First-principles data

substitutional Rh on the W site in freestanding 2H-WS2 monolayer
functional: HSE06
remark: a hybrid suits the metal reservoir poorly; a lower bound, as the guest's own compounds aren't counted; not checked against measurements
E_form of the neutral defect, W-rich, Rh reference: fcc bulk: 3.72 eV
E_form of the neutral defect, S-rich, Rh reference: fcc bulk: 0.98 eV

Se vacancy (V_Se) in an unsupported 2H-WSe2 monolayer
functional: rev-vdW-DF2
remark: not checked against measurements
uncharged defect formation energy with solid selenium as the reservoir: 2.68 eV
neutral defect formation energy (W-rich): 1.94 eV
neutral defect formation energy (Se-rich): 2.68 eV

Cr-doped 2H-MoS2 monolayer (free-standing) with Cr replacing Mo and a neighbouring adsorbed H atom
functional: rev-vdW-DF2
remark: a lower bound, as the guest's own compounds aren't counted; not checked against measurements
formation energy of the neutral defect in the Mo-rich limit, with Cr and H chemical potentials taken from bcc Cr and gaseous H2: 1.85 eV
formation energy of the neutral defect in the S-rich limit, with Cr and H chemical potentials taken from bcc Cr and gaseous H2: -0.83 eV

C on B's site beside C on N's site in free-standing monolayer h-BN
functional: r2SCAN+rVV10
remark: a lower bound, as the guest's own compounds aren't counted; not checked against measurements
charge-neutral formation energy, B-rich limit, C from graphite: 2.26 eV
charge-neutral formation energy, N-rich limit, C from graphite: 2.26 eV